Calculated properties

Task: estimate the HSE06 hybrid DFT result for Mg3Zn2O5 [Immm] (at 4 GPa).
Answer: calculated bandgap energy 4.65 eV

Task: estimate the r2SCAN meta-GGA result for LaCu2GeSi [I4mm].
Answer: c-axis resistivity–mean free path product 13.62 10⁻¹⁶ Ω m²